Relaxed structures from a DFT study of the aqueous cleavage of the Si-N bond of SiF3-N(SiH3)2 (a cluster model of silicon nitride) by OH⁻; no further explicit waters

They can include metastable forms and fragments. Learned potentials proposed many of the starting structures.

The reactants' complex (3 F, 7 H, 1 N, 1 O and 3 Si atoms, charge -1, singlet), relaxed in B3LYP-D4 in a continuum of water:
15
pbc="F F F"
F 2.313 -1.545 1.086
Si 1.227 -0.38 1.12
F 2.056 0.976 1.207
F 0.486 -0.582 2.512
N 0.204 -0.359 -0.207
Si -1.059 -1.583 -0.413
Si 0.33 0.874 -1.474
O -1.496 2.289 1.892
H -2.389 -0.934 -0.418
H -0.852 -2.299 -1.692
H -0.94 -2.52 0.727
H 1.685 0.855 -2.069
H 0.046 2.218 -0.924
H -0.688 0.507 -2.485
H -0.923 2.484 1.137

The products' complex (3 F, 7 H, 1 N, 1 O and 3 Si atoms, charge -1, singlet), relaxed in B3LYP-D4 in a continuum of water:
15
pbc="F F F"
F 0.675 2.6 -1.348
Si 1.739 2.026 -0.276
F 1.013 2.351 1.13
F 2.911 3.136 -0.324
N -0.27 -0.926 -0.006
Si -1.324 -1.025 -1.363
Si -0.581 -1.193 1.666
O 2.18 0.56 -0.48
H -0.643 -1.666 -2.518
H -1.805 0.305 -1.833
H -2.51 -1.833 -0.981
H 0.623 -1.766 2.321
H -1.718 -2.138 1.798
H -0.936 0.045 2.416
H 0.645 -0.476 -0.201

An intermediate (3 F, 7 H, 1 N, 1 O and 3 Si atoms, charge -1, singlet), relaxed in B3LYP-D4 in a continuum of water:
15
pbc="F F F"
F -1.16 2.374 0.617
Si -0.072 1.422 -0.179
F -1.26 1.168 -1.409
F 1.07 1.746 1.054
N -0.037 -0.292 0.18
Si -1.047 -1.374 -0.741
Si 1.016 -0.868 1.445
O 0.945 2.17 -1.276
H -0.725 -1.389 -2.19
H -0.805 -2.752 -0.239
H -2.499 -1.112 -0.575
H 0.673 -0.332 2.786
H 2.453 -0.608 1.178
H 0.859 -2.344 1.525
H 0.588 2.192 -2.175
